Relaxed structures from a DFT study of Be on Si's site next to Cl on C's site in SiC (P63mc)

They can include metastable forms and reference structures, such as a clean host or a free molecule. Learned potentials proposed many of the starting structures, and made any amorphous part.

A periodic cell (BeC199ClSi199, charge -1), relaxed in HSE06:
400
Lattice="15.3638 0 0 -7.6819 13.3055 0 0 0 20.1123" pbc="T T T"
Si -4.61 7.984 -0.002
Si 4.609 7.984 -0.002
Si 7.681 7.984 -0.001
Si -3.074 10.644 -0.002
Si 3.073 10.644 -0.002
Si 6.145 10.644 -0.001
Si 9.217 10.644 -0.001
C 6.145 0 1.883
C 9.218 0 1.883
C 1.537 2.66 1.881
C 4.61 2.661 1.881
C 7.681 2.661 1.884
C 10.752 2.661 1.88
C 13.826 2.66 1.88
C -0.001 5.323 1.88
C 3.074 5.323 1.881
C 6.146 5.323 1.884
C 9.217 5.323 1.884
C 12.289 5.323 1.88
C -4.61 7.983 1.885
C -1.538 7.984 1.881
C 1.537 7.984 1.882
C 4.609 7.983 1.885
C 7.681 7.983 1.886
C -6.146 10.643 1.886
C -3.074 10.644 1.884
C -0.001 10.645 1.883
C 3.073 10.644 1.884
C 6.145 10.644 1.886
C -4.61 13.303 1.883
C 4.608 13.303 1.882
C 7.681 13.303 1.882
Si -0.002 1.771 2.503
Si 3.076 1.771 2.503
Si 6.147 1.773 2.512
Si 9.217 1.773 2.512
Si 12.286 1.771 2.505
Si -1.54 4.436 2.503
Si 1.537 4.436 2.501
Si 4.611 4.435 2.509
Si 7.682 4.435 2.514
Si 10.753 4.434 2.511
Si -3.074 7.096 2.512
Si -0.001 7.1 2.504
Si 3.073 7.098 2.512
Si 6.145 7.097 2.515
Si 9.218 7.096 2.516
Si -4.61 9.756 2.515
Si -1.537 9.758 2.512
Si 1.536 9.758 2.512
Si 4.608 9.757 2.516
Si 7.681 9.757 2.516
Si -6.147 12.417 2.513
Si -3.072 12.417 2.512
Si 0 12.419 2.511
Si 3.071 12.417 2.514
Si 6.144 12.417 2.514
C -0.001 1.771 4.395
C 3.081 1.768 4.396
C 6.147 1.773 4.403
C 9.216 1.773 4.402
C 12.281 1.767 4.393
C -1.539 4.434 4.393
C 1.538 4.435 4.395
C 4.611 4.433 4.4
C 7.682 4.435 4.405
C 10.752 4.433 4.4
C -3.074 7.095 4.402
C -0.001 7.104 4.395
C 3.072 7.096 4.403
C 6.144 7.096 4.407
C 9.218 7.096 4.407
C -4.609 9.756 4.406
C -1.537 9.758 4.401
C 1.536 9.758 4.402
C 4.608 9.757 4.407
C 7.681 9.757 4.407
C -6.146 12.417 4.405
C -3.072 12.417 4.404
C 0 12.42 4.4
C 3.071 12.416 4.403
C 6.144 12.418 4.406
Si 9.217 0 5.028
Si 1.548 2.651 4.985
Si 4.615 2.66 5.022
Si 7.683 2.66 5.027
Si 10.75 2.66 5.03
Si 13.809 2.651 4.994
Si -0.003 5.336 4.991
Si 3.078 5.322 5.019
Si 6.147 5.322 5.028
Si 9.219 5.321 5.03
Si 12.285 5.32 5.027
Si -4.608 7.982 5.033
Si -1.54 7.986 5.028
Si 1.537 7.987 5.028
Si 4.608 7.984 5.032
Si 7.682 7.982 5.031
Si -3.072 10.642 5.029
Si -0.001 10.648 5.023
Si 3.071 10.644 5.031
Si 6.144 10.643 5.032
Si 9.218 10.642 5.03
Si -4.607 13.298 5.024
Si -1.535 13.304 5.026
Si 4.605 13.302 5.031
Si 7.679 13.301 5.03
C 6.146 0 6.911
C 9.216 0 6.911
C 12.287 0 6.909
C 15.362 -0.001 6.915
C 13.811 2.649 6.884
C 1.549 2.651 6.89
C 4.61 2.658 6.91
C 7.682 2.66 6.911
C 10.755 2.657 6.907
C -0.001 5.331 6.891
C 3.077 5.318 6.903
C 6.146 5.321 6.913
C 9.219 5.32 6.913
C 12.288 5.316 6.903
C -4.607 7.982 6.915
C -1.534 7.983 6.907
C 1.532 7.982 6.908
C 4.605 7.983 6.916
C 7.681 7.983 6.915
C -6.146 10.642 6.914
C -3.07 10.643 6.912
C 3.069 10.642 6.913
C 6.144 10.644 6.915
C 0 10.65 6.9
C -4.607 13.303 6.911
Si -0.01 3.54 7.257
Si 1.536 0.868 7.535
Si 4.614 0.882 7.542
Si 7.684 0.886 7.545
Si 10.754 0.887 7.548
Si 6.151 3.548 7.542
Si 9.222 3.545 7.548
Si 3.084 3.552 7.531
Si -1.556 6.21 7.544
Si 1.548 6.211 7.542
Si 4.612 6.211 7.545
Si 7.685 6.208 7.546
Si -0.002 8.881 7.542
Si 6.143 8.87 7.548
Si 9.221 8.867 7.548
Si -4.607 11.523 7.543
Si -1.535 11.53 7.544
Si 1.535 11.532 7.545
Si 13.818 0.877 7.582
Si 12.28 3.547 7.58
Si 10.757 6.206 7.551
Si -3.069 8.868 7.559
Si 3.066 8.871 7.56
Si 4.604 11.532 7.55
Si 7.68 11.528 7.551
C 1.548 0.854 9.43
C 4.613 0.883 9.435
C 7.681 0.888 9.435
C 10.751 0.885 9.435
C 13.812 0.857 9.432
Cl -0.047 3.511 9.45
C 3.094 3.542 9.431
C 6.151 3.549 9.433
C 9.207 3.546 9.435
C 12.269 3.54 9.432
C -1.595 6.222 9.404
C 1.592 6.215 9.403
C 4.611 6.205 9.435
C 7.682 6.208 9.435
C 10.754 6.21 9.437
C -3.069 8.878 9.443
C -0.004 8.916 9.413
C 3.06 8.873 9.445
C 6.143 8.867 9.436
C 9.219 8.866 9.436
C -4.607 11.52 9.433
C -1.54 11.539 9.435
C 1.537 11.539 9.435
C 4.599 11.52 9.437
C 7.686 11.526 9.438
Si 10.767 2.67 10.049
Si 4.619 13.303 10.049
Si 9.225 0.003 10.057
Si 15.319 0.005 10.059
Si 4.643 2.652 10.063
Si 7.688 2.661 10.057
Si 3.075 5.332 10.063
Si 6.148 5.327 10.058
Si 9.223 5.322 10.055
Si 12.29 5.281 10.052
Si -4.598 7.981 10.057
Si -1.495 7.984 10.092
Si 1.483 7.984 10.098
Si 4.595 7.988 10.057
Si 7.681 7.982 10.056
Si -3.069 10.636 10.059
Si 3.069 10.64 10.058
Si 6.14 10.644 10.054
Si 9.215 10.637 10.058
Si 0.001 10.657 10.055
Si -4.588 13.271 10.061
Si -1.53 13.302 10.059
Si 1.775 2.51 10.156
Be 13.506 2.466 10.188
Si -0.003 6 10.312
C 6.146 0.002 11.946
C 9.217 0.003 11.945
C 4.614 2.66 11.947
C 7.682 2.661 11.944
C 10.75 2.66 11.944
C -3.07 5.323 11.943
C 3.072 5.323 11.945
C 6.146 5.321 11.943
C 9.218 5.321 11.943
C 4.615 7.982 11.944
C 7.682 7.982 11.942
C 10.749 7.983 11.944
C -6.145 10.643 11.944
C -0.001 10.648 11.947
C 6.144 10.643 11.943
C -3.076 10.654 11.945
C 3.074 10.655 11.946
C -4.606 13.302 11.945
C 4.605 13.303 11.944
C 7.681 13.301 11.944
C 1.548 2.647 11.96
C 13.81 2.644 11.959
C -0.001 5.286 12.012
C -1.575 8.016 11.976
C 1.574 8.016 11.98
Si -0.002 7.123 12.512
Si -0.044 1.776 12.558
Si 3.092 1.759 12.593
Si 6.153 1.773 12.575
Si 9.224 1.777 12.569
Si 12.301 1.779 12.569
Si -1.545 4.394 12.56
Si 1.534 4.437 12.58
Si 4.61 4.438 12.572
Si 7.685 4.436 12.57
Si 10.761 4.433 12.566
Si -3.077 7.099 12.575
Si 3.076 7.111 12.581
Si 6.147 7.098 12.568
Si 9.219 7.095 12.567
Si -4.606 9.754 12.57
Si -1.546 9.766 12.583
Si 1.547 9.769 12.583
Si 4.604 9.758 12.568
Si 7.68 9.758 12.568
Si -6.152 12.416 12.569
Si -3.07 12.416 12.573
Si 0.003 12.419 12.572
Si 3.076 12.424 12.568
Si 6.139 12.42 12.567
C 0.004 1.773 14.462
C 3.076 1.772 14.473
C 6.146 1.775 14.466
C 9.216 1.775 14.465
C 12.283 1.77 14.473
C -1.541 4.438 14.467
C 1.541 4.433 14.469
C 4.61 4.435 14.465
C 7.682 4.436 14.463
C 10.754 4.435 14.464
C -3.076 7.096 14.47
C -0.001 7.111 14.455
C 3.074 7.094 14.472
C 6.145 7.097 14.463
C 9.217 7.097 14.463
C -4.608 9.758 14.464
C -1.536 9.768 14.475
C 1.535 9.768 14.475
C 4.607 9.758 14.464
C 7.681 9.758 14.463
C -6.145 12.418 14.463
C -3.073 12.421 14.466
C -0.001 12.423 14.466
C 3.071 12.42 14.465
C 6.144 12.419 14.464
Si -0.001 0.003 15.079
Si 6.146 0.001 15.084
Si 9.219 0.002 15.082
Si 12.288 0.003 15.083
Si -1.539 2.664 15.074
Si 1.531 2.661 15.084
Si 4.612 2.663 15.087
Si 7.684 2.662 15.083
Si 10.755 2.661 15.082
Si -3.071 5.321 15.082
Si -0.006 5.336 15.066
Si 3.072 5.323 15.086
Si 6.147 5.324 15.082
Si 9.221 5.322 15.08
Si -4.607 7.982 15.082
Si -1.531 7.984 15.077
Si 1.527 7.985 15.077
Si 4.608 7.984 15.083
Si 7.682 7.983 15.081
Si -6.145 10.643 15.081
Si -3.072 10.645 15.086
Si -0.001 10.65 15.089
Si 3.071 10.648 15.084
Si 6.144 10.646 15.081
Si -4.61 13.302 15.087
C -0.001 -0.001 16.97
C 3.072 0 16.973
C 6.145 0.001 16.972
C 9.218 0.001 16.971
C -1.537 2.66 16.969
C 1.537 2.661 16.972
C 4.609 2.662 16.972
C 7.681 2.662 16.971
C 10.753 2.662 16.972
C 0 5.325 16.965
C 3.074 5.322 16.974
C 6.145 5.323 16.97
C 9.217 5.323 16.97
C 12.289 5.323 16.973
C -4.611 7.984 16.971
C -1.539 7.986 16.971
C 1.537 7.986 16.971
C 4.61 7.984 16.972
C 7.681 7.984 16.97
C -6.147 10.644 16.97
C -3.075 10.646 16.974
C -0.001 10.647 16.977
C 3.074 10.646 16.973
C 6.145 10.644 16.97
C 4.609 13.304 16.973
Si 1.534 0.887 17.596
Si 4.609 0.887 17.598
Si 7.682 0.888 17.597
Si 10.755 0.888 17.596
Si 13.827 0.888 17.594
Si 3.071 3.549 17.597
Si 6.146 3.55 17.597
Si 9.219 3.55 17.597
Si 12.291 3.549 17.594
Si -0.002 3.551 17.591
Si -1.536 6.21 17.592
Si 1.534 6.211 17.593
Si 4.609 6.211 17.597
Si 7.682 6.21 17.596
Si 10.755 6.21 17.596
Si -3.073 8.87 17.597
Si -0.001 8.87 17.596
Si 3.072 8.871 17.597
Si 6.145 8.871 17.597
Si 9.218 8.87 17.597
Si -4.611 11.531 17.598
Si -1.537 11.532 17.599
Si 1.537 11.532 17.599
Si 4.609 11.532 17.598
Si 7.681 11.532 17.596
C 1.535 0.886 19.49
C 4.608 0.887 19.49
C 7.681 0.888 19.49
C 10.754 0.887 19.49
C 13.827 0.886 19.489
C -0.001 3.549 19.487
C 3.073 3.548 19.49
C 6.145 3.549 19.49
C 9.217 3.549 19.49
C 12.29 3.548 19.489
C -1.537 6.21 19.488
C 1.536 6.21 19.488
C 4.61 6.21 19.49
C 7.681 6.21 19.49
C 10.753 6.21 19.49
C -3.075 8.871 19.49
C -0.001 8.871 19.49
C 3.073 8.871 19.49
C 6.146 8.871 19.491
C 9.217 8.871 19.491
C -4.611 11.531 19.491
C -1.538 11.532 19.492
C 1.537 11.532 19.492
C 4.61 11.53 19.491
C 7.681 11.53 19.49
Si 3.072 -0.001 20.108
Si 6.145 0 20.11
Si 9.219 0 20.11
Si 12.291 -0.001 20.108
Si -1.537 2.661 20.105
Si 1.535 2.661 20.105
Si 4.609 2.661 20.108
Si 7.682 2.662 20.11
Si 10.754 2.661 20.107
Si -3.074 5.323 20.106
Si -0.001 5.323 20.104
Si 3.073 5.324 20.106
Si 6.146 5.323 20.11
Si 9.218 5.323 20.11
Si -1.538 7.984 20.107
Si 1.536 7.984 20.107
Si 0 10.644 20.11
Si 7.681 13.304 20.108

A periodic cell (BeC199ClSi199, charge +1), relaxed in DD-r2SCAN (15.1% exact exchange):
400
Lattice="15.3472 0 0 -7.6736 13.291 0 0 0 20.0951" pbc="T T T"
Si -1.528 2.685 0.041
Si 1.527 2.685 0.041
Si 4.6 2.664 0.005
Si 7.673 2.662 0.001
Si 10.746 2.664 0.005
Si -3.07 5.317 0.002
Si -0.001 5.319 0.005
Si 3.069 5.317 0.002
Si 6.138 5.316 0
Si 9.208 5.316 0
Si -1.533 7.972 0.001
Si 1.532 7.972 0.001
Si 7.673 7.972 -0.001
Si -0.001 10.631 -0.001
C 3.091 0.004 1.879
C 6.149 0.006 1.88
C 9.197 0.006 1.88
C 12.255 0.004 1.879
Cl -0.001 0.064 1.863
C -1.547 2.678 1.888
C 1.546 2.678 1.888
C 4.605 2.654 1.888
C 7.673 2.66 1.885
C 10.741 2.654 1.888
C -3.077 5.327 1.884
C -0.001 5.319 1.885
C 3.075 5.327 1.884
C 6.14 5.317 1.884
C 9.206 5.317 1.884
C -1.535 7.975 1.885
C 1.534 7.975 1.885
C 4.603 7.967 1.881
C 7.673 7.979 1.886
C 10.743 7.967 1.881
C -3.066 10.632 1.885
C -0.001 10.634 1.884
C 3.064 10.632 1.885
C 6.131 10.616 1.881
C 9.215 10.616 1.881
Si 3.041 1.808 2.524
Si 6.138 1.78 2.516
Si 9.208 1.78 2.516
Si 12.305 1.808 2.524
Si -1.543 4.422 2.506
Si 1.542 4.422 2.506
Si 4.602 4.431 2.513
Si 7.673 4.43 2.514
Si 10.744 4.431 2.513
Si -3.065 7.083 2.515
Si -0.001 7.082 2.514
Si 3.064 7.083 2.515
Si 6.138 7.082 2.516
Si 9.208 7.082 2.516
Si -4.576 9.711 2.519
Si -1.528 9.74 2.516
Si 1.527 9.74 2.516
Si 4.575 9.711 2.519
Si 7.673 9.732 2.535
Si -3.027 12.405 2.518
Si -0.001 12.405 2.516
Si 3.026 12.405 2.518
Si -5.87 12.258 2.624
Si 5.869 12.258 2.624
Be -0.001 2.17 2.656
C -0.001 1.787 4.421
C 3.069 1.774 4.411
C 6.139 1.773 4.405
C 9.207 1.773 4.405
C 12.278 1.774 4.411
C -1.537 4.432 4.403
C 1.536 4.432 4.403
C 4.604 4.431 4.403
C 7.673 4.431 4.404
C 10.743 4.431 4.403
C -3.07 7.088 4.404
C -0.001 7.089 4.403
C 3.068 7.088 4.404
C 6.138 7.088 4.404
C 9.208 7.088 4.405
C -4.603 9.743 4.406
C -1.534 9.746 4.404
C 1.533 9.746 4.404
C 4.602 9.743 4.406
C 7.673 9.746 4.414
C -6.125 12.395 4.42
C -3.065 12.406 4.405
C -0.001 12.405 4.404
C 3.064 12.406 4.405
C 6.124 12.395 4.42
Si 3.091 0.02 5.046
Si 6.144 0.005 5.03
Si 9.202 0.005 5.03
Si 12.255 0.02 5.046
Si -0.001 0.051 5.012
Si -1.516 2.653 5.024
Si 1.515 2.653 5.024
Si 4.602 2.661 5.028
Si 7.673 2.66 5.027
Si 10.744 2.661 5.028
Si -3.065 5.312 5.025
Si -0.001 5.312 5.021
Si 3.064 5.312 5.025
Si 6.137 5.313 5.027
Si 9.209 5.313 5.027
Si -1.533 7.971 5.026
Si 1.532 7.971 5.026
Si 4.6 7.965 5.031
Si 7.673 7.963 5.033
Si 10.746 7.965 5.031
Si -3.063 10.631 5.031
Si -0.001 10.633 5.028
Si 3.062 10.631 5.031
Si 6.136 10.612 5.053
Si 9.211 10.612 5.053
C 3.071 0 6.917
C 6.139 0.001 6.911
C 9.207 0.001 6.911
C 12.275 0 6.917
C 1.54 2.663 6.917
C 4.605 2.66 6.911
C 7.673 2.659 6.91
C 10.741 2.66 6.911
C 13.807 2.663 6.917
C -3.071 5.317 6.91
C 0 5.317 6.908
C 3.07 5.317 6.91
C 6.138 5.317 6.909
C 9.208 5.317 6.909
C -4.605 7.974 6.911
C -1.535 7.975 6.909
C 1.534 7.975 6.909
C 4.604 7.974 6.911
C 7.673 7.974 6.912
C -6.138 10.63 6.919
C -3.07 10.633 6.91
C -0.001 10.633 6.909
C 3.068 10.633 6.91
C 6.137 10.63 6.919
C 7.673 13.285 6.898
Si 1.532 0.893 7.537
Si 4.607 0.891 7.543
Si 7.673 0.889 7.54
Si 10.739 0.891 7.543
Si 13.814 0.893 7.537
Si -0.001 3.544 7.538
Si 3.068 3.545 7.541
Si 6.138 3.545 7.539
Si 9.208 3.545 7.539
Si 12.278 3.545 7.541
Si -1.534 6.2 7.537
Si 1.533 6.2 7.537
Si 4.602 6.2 7.539
Si 7.673 6.199 7.54
Si 10.744 6.2 7.539
Si -3.068 8.859 7.539
Si 0 8.859 7.538
Si 3.067 8.859 7.539
Si 6.137 8.855 7.545
Si 9.209 8.855 7.545
Si -4.601 11.519 7.544
Si -1.534 11.52 7.54
Si 1.533 11.52 7.54
Si 4.6 11.519 7.544
Si 7.673 11.522 7.542
C 1.533 0.885 9.427
C 4.604 0.887 9.43
C 7.673 0.887 9.428
C 10.742 0.887 9.43
C 13.813 0.885 9.427
C -0.001 3.546 9.429
C 3.071 3.546 9.431
C 6.139 3.545 9.428
C 9.207 3.545 9.428
C 12.275 3.546 9.431
C -1.536 6.203 9.427
C 1.535 6.203 9.427
C 4.604 6.203 9.428
C 7.673 6.202 9.428
C 10.742 6.203 9.428
C -3.07 8.861 9.428
C 0 8.861 9.427
C 3.069 8.861 9.428
C 6.138 8.86 9.43
C 9.208 8.86 9.43
C -4.604 11.519 9.429
C -1.535 11.519 9.428
C 1.534 11.519 9.428
C 4.603 11.519 9.429
C 7.673 11.519 9.429
Si -0.001 0.001 10.048
Si 3.069 0.001 10.048
Si 6.139 0.001 10.049
Si 9.207 0.001 10.049
Si 12.278 0.001 10.048
Si -1.535 2.66 10.046
Si 1.534 2.66 10.046
Si 4.604 2.66 10.049
Si 7.673 2.659 10.049
Si 10.742 2.66 10.049
Si -3.07 5.317 10.048
Si 0 5.317 10.047
Si 3.069 5.317 10.048
Si 6.138 5.316 10.049
Si 9.208 5.316 10.049
Si -4.604 7.973 10.049
Si -1.535 7.974 10.047
Si 1.534 7.974 10.047
Si 4.603 7.973 10.049
Si 7.673 7.973 10.05
Si -6.139 10.633 10.049
Si -3.069 10.632 10.048
Si -0.001 10.632 10.048
Si 3.067 10.632 10.048
Si 6.138 10.633 10.049
C -0.001 0 11.932
C 3.069 0 11.932
C 6.139 0.001 11.932
C 9.207 0.001 11.932
C 12.277 0 11.932
C -1.535 2.659 11.932
C 1.534 2.659 11.932
C 4.605 2.659 11.933
C 7.673 2.659 11.933
C 10.741 2.659 11.933
C -3.07 5.318 11.932
C -0.001 5.318 11.931
C 3.069 5.318 11.932
C 6.138 5.317 11.933
C 9.208 5.317 11.933
C -4.604 7.974 11.932
C -1.535 7.975 11.932
C 1.534 7.975 11.932
C 4.603 7.974 11.932
C 7.673 7.974 11.933
C -6.139 10.633 11.933
C -3.069 10.633 11.931
C -0.001 10.633 11.932
C 3.068 10.633 11.931
C 6.138 10.633 11.933
Si -0.001 1.774 12.556
Si 3.07 1.774 12.557
Si 6.139 1.773 12.559
Si 9.207 1.773 12.559
Si 12.276 1.774 12.557
Si -1.535 4.433 12.557
Si 1.534 4.433 12.557
Si 4.604 4.431 12.559
Si 7.673 4.431 12.56
Si 10.743 4.431 12.559
Si -3.069 7.089 12.559
Si -0.001 7.089 12.559
Si 3.068 7.089 12.559
Si 6.138 7.088 12.559
Si 9.208 7.088 12.559
Si -4.603 9.746 12.556
Si -1.534 9.746 12.558
Si 1.533 9.746 12.558
Si 4.602 9.746 12.556
Si 7.673 9.746 12.556
Si -6.139 12.406 12.556
Si -3.068 12.405 12.556
Si -0.001 12.405 12.559
Si 3.067 12.405 12.556
Si 6.138 12.406 12.556
C 3.07 1.774 14.448
C 12.276 1.774 14.448
C -1.535 4.434 14.447
C 1.534 4.434 14.447
C -3.069 7.09 14.45
C -0.001 7.09 14.45
C 3.068 7.09 14.45
C -4.602 9.746 14.447
C -1.534 9.747 14.449
C 1.533 9.747 14.449
C 4.601 9.746 14.447
C 7.673 9.746 14.448
C -3.067 12.404 14.447
C -0.001 12.405 14.45
C 3.066 12.404 14.447
C -0.001 1.773 14.451
C 6.139 1.773 14.45
C 9.207 1.773 14.45
C 4.604 4.431 14.45
C 7.673 4.431 14.45
C 10.742 4.431 14.45
C 6.138 7.089 14.45
C 9.208 7.089 14.45
C -6.139 12.406 14.452
C 6.138 12.406 14.452
Si -0.001 0.002 15.061
Si 3.075 0.001 15.058
Si 6.14 0.001 15.068
Si 9.206 0.001 15.068
Si 12.271 0.001 15.058
Si -1.537 2.665 15.06
Si 1.536 2.665 15.06
Si 4.605 2.66 15.068
Si 7.673 2.659 15.07
Si 10.741 2.66 15.068
Si -3.07 5.318 15.069
Si -0.001 5.319 15.069
Si 3.069 5.318 15.069
Si 6.139 5.316 15.07
Si 9.208 5.316 15.07
Si -4.603 7.973 15.068
Si -1.535 7.975 15.069
Si 1.533 7.975 15.069
Si 4.602 7.973 15.068
Si 7.673 7.973 15.067
Si -6.135 10.629 15.056
Si -3.067 10.632 15.066
Si -0.001 10.633 15.069
Si 3.066 10.632 15.066
Si 6.134 10.629 15.056
C 3.078 -0.001 16.945
C 12.268 -0.001 16.945
C -1.538 2.67 16.944
C 1.536 2.67 16.944
C -6.132 10.627 16.944
C 6.131 10.627 16.944
C -0.001 0.002 16.975
C 6.14 0 16.954
C 9.206 0 16.954
C 4.604 2.66 16.954
C 7.673 2.659 16.955
C 10.742 2.66 16.954
C -3.07 5.319 16.953
C -0.001 5.318 16.954
C 3.069 5.319 16.953
C 6.138 5.317 16.955
C 9.208 5.317 16.955
C -4.603 7.974 16.954
C -1.535 7.975 16.955
C 1.534 7.975 16.955
C 4.602 7.974 16.954
C 7.673 7.974 16.955
C -3.068 10.632 16.953
C -0.001 10.633 16.955
C 3.067 10.632 16.953
Si 1.567 0.91 17.54
Si 13.779 0.91 17.54
Si 7.673 11.485 17.532
Si 4.612 0.891 17.579
Si 7.673 0.889 17.581
Si 10.734 0.891 17.579
Si -0.001 3.55 17.586
Si 6.139 3.546 17.584
Si 9.207 3.546 17.584
Si 3.073 3.551 17.585
Si 12.273 3.551 17.585
Si -1.535 6.203 17.584
Si 1.534 6.203 17.584
Si 4.603 6.201 17.582
Si 7.673 6.2 17.583
Si 10.743 6.201 17.582
Si -3.068 8.859 17.581
Si -0.001 8.86 17.583
Si 3.067 8.859 17.581
Si 6.136 8.853 17.577
Si 9.21 8.853 17.577
Si -4.598 11.517 17.571
Si -1.533 11.519 17.581
Si 1.532 11.519 17.581
Si 4.597 11.517 17.571
C 1.557 0.901 19.447
C 13.789 0.901 19.447
C 7.673 11.494 19.446
C 4.604 0.887 19.473
C 7.673 0.889 19.472
C 10.743 0.887 19.474
C -0.001 3.546 19.472
C 3.068 3.544 19.47
C 6.138 3.544 19.475
C 9.208 3.544 19.475
C 12.278 3.544 19.47
C -1.536 6.203 19.473
C 1.535 6.203 19.473
C 4.605 6.203 19.472
C 7.673 6.205 19.475
C 10.741 6.203 19.472
C -3.069 8.86 19.473
C -0.001 8.861 19.474
C 3.068 8.861 19.473
C 6.138 8.862 19.473
C 9.208 8.862 19.473
C -4.601 11.518 19.468
C -1.534 11.52 19.473
C 1.533 11.52 19.473
C 4.6 11.518 19.468
Si -0.001 0.007 19.668
Si 6.143 0.002 20.091
Si 9.204 0.002 20.091
Si -4.6 7.969 20.091
Si 4.599 7.969 20.091
Si -6.12 10.626 20.078
Si -3.061 10.628 20.092
Si 3.06 10.628 20.092
Si 6.119 10.626 20.078
Si -4.591 13.284 20.081
Si 4.59 13.284 20.081
